Calculated properties

| compound | symmetry | system | functional | result |
|---|---|---|---|---|
| RuAs4 | P-1 | wavelength: 980, thickness: 1000, diameter: 20, bias: 1, gap: HSE06, bands: hse06 | a photodiode's simulation (drift-diffusion, with HSE06's gap and carriers and r2SCAN+rVV10's spectrum) | quantum efficiency at 980 nm 0.00 %; bandwidth-efficiency product 0.00 GHz |
| V3AlC2 (vanadium aluminum carbide) | P63/mmc, #194 | - | isotropic Eliashberg theory in r2SCAN | superconducting temperature by isotropic Eliashberg theory 0.0 K |
| LaBiTh2O4 (lanthanum bismuth thorium oxide) | P4/nmm, #129 | - | HSE06 hybrid DFT | computed least direct gap 1.04 eV; density 9.56 g/cm³; energy above competing phases 87 meV/atom |
| Ti-Nb compound TiNb2 | P21/m, #11 | (101) surface plane | r2SCAN+rVV10 | work function 4.0 eV |